DFT results

Formula, Functional, Remark, "Substitution energy (Zn taken from solid Zn, Mo returned to solid Mo) [eV]", "Segregation energy (from the like site 4.6 Å deep, negative if this site is favored) [eV]"
tetragonal MoSi2(110) surface (Mo/Si-terminated) containing one Zn-on-Mo point defect 0.1 Å deep, rev-vdW-DF2, this method missed its lab check on pure metals, 0.80, -2.82